r²SCAN predicts that a Zn atom (bonded to 4 O; 3.18 Å from the defect) at interstitial H (charge -1; as a hydroxyl; nearest metals Zn at 2.5 Å, Ga at 2.5 Å, Zn at 2.5 Å, Ga at 2.7 Å and Zn at 3.0 Å) in amorphous indium gallium zinc oxide with an atomic ratio of In:Ga:Zn = 1:3:6 (remark: such values missed their lab check; a learned potential made the glass; metals trap two of the electrons, and in HSE06 such forms are almost never as stable as charge +1; includes a lasting rearrangement of the glass) has a C_Q(⁶⁷Zn) of 34.5 MHz and an asymmetry parameter η of the electric field gradient tensor of 0.32.

PBEsol on rescaled r2SCAN geometries gives a free-standing 1.83 nm thick (110) film of TiAl (space group P4/mmm) (indices of the four-atom cell, 13 atomic layers, both faces Al-terminated, 300 K, current along [1-10]) (remark: not checked against measurements; functionals differ widely on its moments) a ballistic conductance per unit width G/W of 16.8 G₀/nm, a G<sub>ballistic</sub>/A of 0.718 ×10¹⁵ S/m², a specific ballistic conductance (G/A) divided by its bulk value of 0.809 and an electrical conductivity normalized to the bulk value for the same constant relaxation time of 0.720.

HSE gives the Cl–Cl complex (Cl<sub>O</sub>–Cl<sub>O</sub>) in alpha-aluminum oxide (space group R-3c) (charge +1, spin 1/2, about C1 symmetry, nucleus: O with 4 Al at 1.80 to 2.01 Å, 1.8 Å from the atom with the most spin) (remark: this charge is never the stable one; the sign means little, as η is near 1) a ¹⁷O C<sub>Q</sub> of -1.62 MHz and a η<sub>Q</sub> of 0.95.

rev-vdW-DF2 predicts that IrH(PF<sub>3</sub>)<sub>4</sub>(a) → Ir(PF<sub>3</sub>)<sub>4</sub>(a) + H(a) on the Ir(111) surface with a preadsorbed nitrogen density of 3.7 atoms/nm² (1.61 nm² cell) (remark: this method missed its lab check on clean surfaces' barriers; an adsorbed state may be short-lived; the barrier may be too low, as DFT didn't follow the whole path) has an activation energy from the adsorbed reactant of 0.51 eV and an activation energy of the reverse reaction from the separately adsorbed products of 1.12 eV.

r²SCAN gives V at the Σ11 (332)[1-10] symmetric tilt grain boundary in bcc Mo (substituting on the most open Mo site, one solute atom per 0.93 nm²) (remark: this method missed its lab check) a solute segregation energy, referenced to a substitutional site in bulk Mo (negative values favour segregation) of 0.38 eV.

LAK with a full core hole on r2SCAN geometries gives an O atom (neighbours Ga at 1.84 Å (which has 4 O), Zn at 1.98 Å (4 O), Zn at 2.00 Å (4 O)) in amorphous gallium-zinc oxide (1:5 Ga:Zn) (defect-free, quenched sample 7, 1 eV broadening, energy scale calibrated to ZnO's measured peak) (remark: such values missed their lab check; a learned potential made the glass) an E<sub>onset</sub> (O K-edge, σ = 0.25 Mb) of 532.01 eV, a spectral centroid E<sub>c</sub> of the oxygen K-edge absorption in the range 528 to 548 eV of 538.52 eV, an oxygen K-edge absorption peak energy (1st of 2 peaks) of 536.4 eV and an energy of the 2nd of 2 peaks in the O K-edge XANES of 547.1 eV.

G0W0@ωB97X-D3(BJ)//ωB97X-D3(BJ) predicts that gaseous Ti(NMe2)(OH) (name: (dimethylamido)(hydroxo)titanium) (remark: not checked against measurements) has an ionisation energy of occupied level 1, counted from the highest, degenerate levels grouped of 6.3 eV, an ionisation energy of occupied level 2, counted from the highest, degenerate levels grouped of 7.2 eV, an ionisation energy of occupied level 3, counted from the highest, degenerate levels grouped of 8.3 eV, an ionisation energy of occupied level 4, counted from the highest, degenerate levels grouped of 10.8 eV, an ionisation energy of occupied level 5, counted from the highest, degenerate levels grouped of 11.3 eV and an ionisation energy of occupied level 6, counted from the highest, degenerate levels grouped of 13.2 eV.

r²SCAN predicts that Li on Ga's site next to Sn on Ga's site in wurtzite GaN (space group P63mc) (charge -1) (remark: such values missed their lab check) has a N 1s XPS binding energy shift from the pristine host (initial-state approximation, one atom 1.3 Å away from the defect center) of -0.89 eV, a N 1s XPS binding energy shift from the pristine host (initial-state approximation, one atom 2.1 Å away from the defect center) of -1.29 eV, a N 1s binding-energy shift from the defect-free crystal in the initial-state approximation (average of 2 atoms 2.6 Å from the defect center) of 0.06 eV, a N 1s binding-energy shift from the defect-free crystal in the initial-state approximation (average of 2 atoms 3.1 Å from the defect center) of -1.54 eV and a N 1s XPS binding energy shift from the pristine host (initial-state approximation, one atom 3.5 Å away from the defect center) of 0.05 eV.

binary-encounter-Bethe (BEB) theory on G0W0 levels//ωB97X-D3(BJ) predicts that gaseous InMe2F (name: fluorodimethylindium) (remark: not checked against measurements) has an electron kinetic energy at the ionisation cross-section peak (E<sub>peak</sub>) of 84 eV.

ωB97M-V//r2SCAN+rVV10 gives AsH3 adsorbed on amorphous HfO2 with 6.7 F per nm² (coverage 0.84 per nm², intact) (remark: not checked against measurements; one small patch, and a learned potential made the glass; the surface is metastable, as it has a lower form; a bond of the surface opens) an adsorption energy, defined as E(adsorbate/surface) − E(surface) − E(free adsorbate) of -0.69 eV.

r²SCAN gives a Zn atom (neighbours O at 1.97, 2.05, 2.17 and 2.49 Å; H at 1.63 Å; nearest metal Ga at 2.90 Å; 1.63 Å from the defect) at an O vacancy with one H 2.5 Å away (charge -1; as H on metal; the missing O was bonded to 1 Ga and 2 Zn; the metals nearest to the vacant site are Ga at 1.6 Å, Zn at 1.7 Å, Zn at 2.2 Å, Ga at 2.9 Å and Ga at 3.3 Å) in amorphous gallium-zinc oxide (1:1 Ga:Zn) (remark: such values missed their lab check; a learned potential made the glass; metals trap two of the electrons) a C_Q(⁶⁷Zn) of -25.7 MHz and an asymmetry parameter η of the electric field gradient tensor of 0.64.

PBEsol on rescaled r2SCAN geometries gives a substrate-free layer, 0.67 nm thick, parallel to the (100) plane of NbP (niobium phosphide) (space group I4<sub>1</sub>md) (4 atomic layers, with 2.6 N atoms/nm² adsorbed in an ordered layer on the top face) (remark: functionals differ widely on its moments) a density of states at the Fermi energy per conductor atom of 0.782 states/(eV atom).

B2GP-PLYP-D3(BJ)//ωB97X-D3(BJ) predicts that gaseous Fe(acac)3 (name: tris(acetylacetonato)iron) (remark: not checked against measurements; a ground state's spin is unsure) has an IE_ad of 7.45 eV.

ωB97M-V/SMD//B3LYP-D4 predicts that the aqueous cleavage of the Ge-Si bond of GeH2-Si on an edge of a ten-atom cage cut from silicon and capped with H, as on a (100) face, with Si elsewhere (a cluster model of SiGe) by F⁻ (3 further explicit waters, etchant at 1 mol/L, direct path with no adduct) (remark: this method missed its lab check; ωB97M-V's barriers for Ge and SiGe are far above those from measured etch rates) has a Gibbs free energy barrier at 25 °C (largest rise from the reactants or any preceding minimum) of 156.7 kJ mol⁻¹, a log₁₀(k<sub>TST</sub>/s⁻¹) per bond (25 °C, [etchant] = 1 M) of -14.7 and a decimal logarithm of the second-order Eyring rate coefficient per bond in dm³ mol⁻¹ s⁻¹ at 25 °C and infinite dilution of -14.7.

HSE06 on r2SCAN geometries predicts that a Ga atom (bonded to 5 O at 1.88 to 2.10 Å) (the higher in coupling of 2 such) in amorphous indium gallium zinc oxide with an atomic ratio of In:Ga:Zn = 2:1:1 (defect-free, quenched sample 8) (remark: such values missed their lab check; a learned potential made the glass) has a ⁷¹Ga quadrupolar coupling constant C_Q of -17.2 MHz.

PBEsol (partly with r2SCAN force constants) + T-matrix and Boltzmann transport gives a S-on-O substitution (S<sub>O</sub>) in β-gallium(III) oxide (space group C2/m) (threefold (two octahedral Ga neighbors) O site, charge +2, S relaxed off the site, no free-carrier scattering, 1e20 defects/cm³, axes b < c < a) (remark: the same calculation in r2SCAN missed its lab check on dopants that give free carriers; the defect's scattering is probably a little low) a lattice contribution to the thermal conductivity parallel to a at 300 K of 10.7 W/mK, a phonon thermal conductivity in the b direction at 300 K of 15.9 W/mK and a lattice thermal conductivity κ<sub>L</sub> along c* at 300 K of 13.7 W/mK.

rev-vdW-DF2 predicts that the band of the symmetric C-H stretch of CH3 bonded to C (4 modes per cell) at the reacting site after the step O-SiMe3* + [AlMe2(OiPr)]2 → O-Al2Me3(OiPr)2* + SiMe4 (earlier: SiMe3(NMe2) binds at O-H and loses NMe2 as HNMe2) on hydroxylated (101) face of α-cristobalite SiO<sub>2</sub> with 4.9 OH nm⁻² present as single silanols (1.6 nm² cell) (remark: the product may have lower forms) has a ⟨d⟩ of the stretching bonds of 1.102 Å.

r²SCAN gives an In atom (bonded to 5 O; to 6 O without the defect; 2.16 Å from the defect) at an O vacancy (charge +2; the missing O was bonded to 3 In and 1 Zn; nearest metals Zn at 2.1 Å, In at 2.2 Å, In at 2.4 Å, In at 2.6 Å and In at 3.5 Å) in amorphous indium gallium zinc oxide with an atomic ratio of In:Ga:Zn = 2:1:3 (remark: such values missed their lab check, which had only other elements; a learned potential made the glass; includes a lasting rearrangement of the glass) a ¹¹⁵In C_Q of 244 MHz and an asymmetry parameter η of the electric field gradient tensor of 0.20.

rev-vdW-DF2 gives Al(iPr-amd)I2 adsorbed on Al-terminated Ni2Al3(10-11) (iPr-amd: N,N'-diisopropylacetamidinate) (remark: some starts fell apart, so it may be short-lived) a zero-point energy change on adsorption (ΔZPE) of -0.05 eV, a ΔWF on adsorption, 1.93 nm² per adsorbate of -0.26 eV and a highest-frequency harmonic mode of the adsorbate of 3034 1/cm.

LAK with a full core hole on r2SCAN geometries gives an O atom (of a hydroxyl; neighbours In at 2.11 Å (which has 5 O), In at 2.12 Å (6 O); H at 0.973 Å; 0.97 Å from the defect) at interstitial H (charge +1; as a hydroxyl; nearest metals In at 2.7 Å, In at 2.7 Å, In at 2.8 Å, Ga at 3.0 Å and Ga at 3.4 Å) in amorphous indium-gallium oxide (1:1 In:Ga) (remark: such values missed their lab check; a learned potential made the glass) an O K-edge XANES onset shift (same atom, with defect minus without) of 2.49 eV and an O K-edge XAS spectral centroid relative to that of the same atom in the absence of the defect of 0.96 eV.

r²SCAN predicts that a Ga atom (bonded to 4 O; 2.92 Å from the defect) at interstitial H (charge +1; as a hydroxyl; nearest metals Zn at 2.3 Å, In at 2.4 Å, Ga at 2.6 Å, In at 2.6 Å and Ga at 2.8 Å) in amorphous indium gallium zinc oxide with an atomic ratio of In:Ga:Zn = 1:2:1 (remark: not checked against measurements; a learned potential made the glass; without the cell's charged background, about 0.2 eV higher per unit of positive charge; with the core hole its sign may differ) has a Ga 1s BE shift (initial state only) vs. mean Ga BE of the defect-free film of -0.22 eV and a defect-induced initial-state shift in the Ga 1s binding energy of the same atom of 0.09 eV.

TASK gives interstitial H near the interface of SiO2 on Ge(001) (5.6 Å into the amorphous SiO2 from interface 2, bonded to 1 O at charge +1, bonded to 1 Si at charge -1) (remark: one site in one model; one charge is only metastable; its depth differs with its charge; the same calculation in HSE06 missed its lab check) a defect level (+1/0) above E<sub>V</sub> of germanium of 1.87 eV.

r2SCAN+rVV10//rev-vdW-DF2 predicts that the reaction Ni(iPr-dad)2* → Ni(CH3CH(CH3)NCHCHNC(CH3)CH3)(iPr-dad)* + H* on Ni/Si-terminated NiSi(111) precovered with 0.6 iPr-dad per nm² (1.54 nm² cell, iPr-dad: 1,4-diisopropyl-1,4-diazabutadiene) (remark: the same calculation in rev-vdW-DF2 missed its lab check on clean surfaces' barriers; the layer rearranges into a higher form than its reference, and a lower one may exist) has an activation energy from the adsorbed reactant of 1.08 eV.

HSE predicts that Si on Zr's site next to Ti on Zr's site in monoclinic ZrO2 (space group P21/c) (in its lowest form at each charge) (remark: not checked against measurements) has a relaxation volume in charge state -1 with the Fermi level at the valence band maximum of -0.8 Å3 and a relaxation volume for q = -1, E<sub>F</sub> at the CBM of -0.3 Å3.

DD-r2SCAN predicts that an Y-on-In substitution (Y<sub>In</sub>) in bixbyite indium(III) oxide (on the In site with 6 O neighbours at a mean 2.19 Å, net spin 1 μB at charge +1 and 0 μB at charge 0) (remark: the host also self-traps holes; from an extrapolated curve; such barriers missed their lab check, and real ones can be far lower) has a classical barrier to hole trapping by the defect in charge state 0, from configuration-coordinate curves of 0.05 eV and an E<sub>b</sub> (Marcus), hole capture, q = 0 of 0.07 eV.

CCSD(T)//ωB97X-D3(BJ) gives the gas-phase dissociative electron attachment e⁻ + GeMe2(NMe2) → GeMe2 + NMe2⁻ (remark: not checked against measurements; a structure keeps a stray imaginary mode) a thermochemical threshold E<sub>th</sub>(0 K) of 1.57 eV.

GGA-PBEsol gives the band of the antisymmetric Si-N stretch of NH bonded to two Si (one mode per cell) at the reacting site after the step N-H* + Si(nPr)(OMe)3 → N-Si(nPr)(OMe)2* + MeOH on β-Si3N4(0001) with 6.0 NH2 and 6.0 NH per nm² (1.5 nm² cell) (remark: not checked against measurements; the product may have lower forms; rough, from few k-points) an in-plane infrared intensity I<sub>x</sub> + I<sub>y</sub> per cell of 39 km/mol.

rev-vdW-DF2//r2SCAN+rVV10 predicts that the reaction AlMe2(OiPr) → AlMe(OiPr)* + Me* (dissociative adsorption) on bare Ge(100), with buckled dimers (p(2×2)) (1.28 nm² cell) (remark: not checked against measurements) has an energy of adsorption before reaction, with negative values for bound states of -1.65 eV, an energy of reaction, from isolated reactants to product of -1.62 eV and an E(product, best site found) − E(separated reactants) of -1.88 eV.

PBEsol on HSE06 geometries predicts that a W-on-Ti substitution (W<sub>Ti</sub>) in tetragonal STO (charge +1, spin 1/2, about C1 symmetry, nucleus: Ti with 6 O at 1.89 to 2.00 Å, 3.92 Å from the atom with the most spin) (remark: not checked against measurements; some of the distortion may be the host's own) has a ⁴⁷Ti quadrupolar coupling constant of 9.20 MHz.

LAK on r2SCAN geometries predicts that Ge (Fd-3m) with Cd on 1.56% of the Ge sites (6.8×10²⁰ cm⁻³) (periodic array of neutral dopants, at the undoped r2SCAN lattice, no spin-orbit coupling, conduction band edge taken at L) (remark: the same calculation in HSE06 missed its lab check; the band is ill-defined at some k-points; the mass is rough, as the band is strongly mixed) has a hole optical mass of 0.354 m_0 and a ħω_p of 2.31 eV.

r2SCAN ΔSCF gives a Ga atom (with a share of the trapped electrons; neighbours O at 1.93, 1.97, 2.05 and 2.09 Å; nearest metal Ga at 2.54 Å; 1.73 Å from the defect) at an O vacancy (charge 0; the missing O was bonded to 2 Ga; nearest metals Ga at 1.7 Å, Ga at 1.7 Å, Zn at 2.7 Å, Ga at 2.9 Å and Zn at 3.1 Å) in amorphous indium gallium zinc oxide with an atomic ratio of In:Ga:Zn = 1:4:1 (remark: not checked against measurements; a learned potential made the glass) a Ga 2p XPS binding energy shift vs. the mean over Ga atoms in the defect-free film of -0.41 eV.

binary-encounter-Bethe (BEB) theory on Hartree-Fock orbitals with an ωB97M-V threshold predicts that gaseous SiBr(OMe)2 (name: bromodimethoxosilicon) (remark: this method missed its lab check) has a total electron-impact ionization cross section at the peak of 14.7 Å².